{"formula": "intermediate of the gas-phase ligand exchange Pt(acac)2 + Si2H6 → PtH(acac) + CH3C(O)CHC(CH3)OSiH2SiH3", "case": "singlet, whose only reacting bonds are the old Pt-O and the new Pt-H; acac: acetylacetonate", "xc": "ωB97X-D3(BJ)", "Si–O distance (bond formed in the reaction) [Å]": 2.98, "MBO(Si–O) for the bond formed during the reaction": 0.06}
{"formula": "the reaction cyclo[C(CCH3)CCHCHCH]* → cyclo[C(CCH3)CCCHCH]* + H* on Ni/Si-terminated NiSi(111)", "xc": "rev-vdW-DF2", "remark": "not checked against measurements", "ΔE_r (each adsorbed species calculated separately) [eV]": -0.55}
{"formula": "amorphous Ta2O5 with 4.7×10¹⁴ OH/cm²", "case": "reaction [C2H5O]* + MoCl5 → Cl* + [C2H5O]MoCl4 at a full inhibitor layer of ethanol (bound by EtOH + OH* → C2H5O* + H2O; 4.7 per nm²), lateral cell area: 1.27 nm²", "xc": "rev-vdW-DF2//r2SCAN+rVV10", "remark": "not checked against measurements; one patch of a glass that a learned potential made; the slab has a lower form", "energy of the separated products relative to the separated reactants [eV]": -0.14}
{"formula": "amorphous HfO2 with 6.7 OH per nm²", "case": "reaction O-H* + Hf(NMe2)4 → O-Hf(NMe2)3* + HNMe2 (Hf(NMe2)4 = tetrakis(dimethylamido)hafnium) at a full inhibitor layer of trichloro(propyl)silane (bound by Si(nPr)Cl3 + H* → SiC3H7Cl2* + HCl; 2.5 per nm²), 1.19 nm² cell, gas at 10 Pa", "xc": "transition-state theory on HSE06-D3(BJ)//r2SCAN+rVV10", "remark": "not checked against measurements; a higher saddle may lie on the way; a surface atom is drawn up, over an unknown barrier; an unconfirmed saddle; one patch of a glass that a learned potential made; other bonds change too; with estimated vibrations", "lg(k_rev/s⁻¹), T = 250 °C": -0.6}
{"formula": "TaBr5 + HCl → TaBr4Cl + HBr protolysis transition state in the gas phase", "case": "S = 0 pathway", "xc": "ωB97X-D3(BJ)", "magnitude of the imaginary vibrational frequency [cm^-1]": 555, "net Hirshfeld charge on the first reactant moiety [e]": 0.00}
{"formula": "InGaZnO4", "sg": "P2/m", "case": "Mn on Ga's site, with its cations ordered, net spin 2 μB at charge +2 and 3 μB at charge +1", "xc": "HISS", "remark": "from an extrapolated curve; such barriers missed their lab check, and real ones can be far lower", "classical barrier for electron capture at charge state +2 (configuration-coordinate diagram) [eV]": 0.75, "Marcus barrier for electron capture in charge state +2 [eV]": 1.07, "Marcus barrier for hole capture in charge state +1 [eV]": 0.18}
{"formula": "MgCl2(10-14)", "case": "reaction Mg* + 2 Cl* + CH4(g) → Mg vacancy + MgCl(CH3)(g) + HCl(g) at a top Mg atom (originally bonded to 5 Cl), lateral cell area of 1.56 nm²", "xc": "ωB97M-V//r2SCAN+rVV10", "remark": "r2SCAN+rVV10 missed its lab check on which materials etch", "overall energy of reaction per atom etched [eV]": 5.56}
{"formula": "AlN(0001), with NH2 on three in four of the top Al atoms and NH3 on the rest, after adsorbing 1.0 HF per nm²", "case": "removal of one surface atom as NH3(g), 1.00 nm² cell", "xc": "HSE06//r2SCAN+rVV10", "remark": "not checked against measurements; an upper bound; the polar slab has an unscreened field", "energy required for removal at the least strongly held site found, any ligands being taken from the surface [eV]": 0.18}
{"formula": "β-Si3N4", "case": "N monovacancy (VN), charge 0, spin 1/2, on the N site with 3 Si at a mean 1.73 Å, about Cs symmetry, nucleus: N with 3 Si at 1.72 to 1.75 Å, 4.59 Å from the atom with the most spin", "xc": "HSE06", "local p-channel spin population (PAW-sphere projection) [electrons]": 0.035}
{"formula": "gas-phase dissociative ionization e⁻ + SnCl2(OiPr) → SnCl2 + OiPr⁺ (rearranged) + 2 e⁻", "xc": "PBE0-D3(BJ)//ωB97X-D3(BJ)", "remark": "not checked against measurements", "0 K thermochemical threshold energy [eV]": 7.00}
{"formula": "Si(111) covered by 1 ML Cl (one per top Si atom)", "case": "etch step H(g) → H (on its neighbour Si), with none of the surface's bonds parted (the first reaction of H• near the Si-Si back bond of (*Si)3SiCl), lateral cell area of 1.15 nm²", "xc": "transition-state theory on HSE06-D3(BJ)//r2SCAN+rVV10 with a ωB97M-V cluster correction", "remark": "r2SCAN+rVV10 missed its lab check on barriers; another bond may react more easily; semilocal DFT tends to lower or remove radicals' barriers; the saddle may be that of another motion", "log10 of the rate per empty site in s⁻¹ for gas-phase reactant at 1 Torr crossing the barrier at 25 °C": -0.7, "log10 of the rate per empty site in s⁻¹ for gas-phase reactant at 1 Torr crossing the barrier at 250 °C": 1.8, "log10 of the rate per empty site in s⁻¹ for gas-phase reactant at 1 Torr crossing the barrier at 600 °C": 3.1}
{"formula": "low quartz (SiO2)", "case": "F–H defect pair (F_i–H_i), spin magnetic moments of 1 and 0 μB in charge states +1 and 0, respectively, metastable in charge state 0", "xc": "HSE06", "remark": "from an extrapolated curve; such barriers missed their lab check, and real ones can be far lower", "height of the crossing point above the initial-state minimum in the configuration coordinate diagram, hole capture at q = 0 [eV]": 0.20, "Marcus barrier for hole capture in charge state 0 [eV]": 0.23}
{"formula": "AlF2(ads) → AlF(ads) + F(ads) on the Ru(0001) surface", "xc": "harmonic transition-state theory on rev-vdW-DF2", "remark": "this method missed its lab check on barriers", "log10(k_1/s⁻¹), forward step, T = 200 °C": 2.8, "log10(k_1/s⁻¹), forward step, T = 300 °C": 4.6, "log10(k_1/s⁻¹), forward step, T = 400 °C": 5.8, "lg(k_rev/s⁻¹) at 300 °C, site-normalised, unit coverages": 11.0}
{"formula": "fluorinated α-Al2O3(0001), θ(F) = 15.3 nm⁻²", "case": "ligand transfer F* + BCl3 → Cl* + BFCl2, which hands Cl to a top Al atom (originally bonded to 3 O and 3 F; already with 2 Cl in place of as many F), lateral cell area of 1.37 nm²", "xc": "r2SCAN+rVV10", "remark": "a surface atom is also pulled from its site; the product has a lower form", "d(Cl–Al) of the new bond in the product [Å]": 2.07}
{"formula": "acid dissociation [Au(OH)3(H2O)] ⇌ [Au(OH)4]⁻ + H⁺ in water", "xc": "ωB97M-V/SMD//B3LYP-D4 with no outer waters and a literature proton hydration energy", "remark": "this method missed its lab check; the method's mean absolute error on like measurements is 4.1 log units", "pKa (25 °C)": 1.4, "standard reaction Gibbs energy at 25 °C [kJ/mol]": 8.3}
{"formula": "gaseous C6HF5", "case": "name: pentafluorobenzene", "xc": "ωB97M-V//ωB97X-D3(BJ)", "E(cation, optimized) − E(cation, neutral geometry) [eV]": -0.36}